First-principles data

- MgMnSe₂ (No. 115): GGA-PBEsol net magnetic moment μ 1.25 μB/atom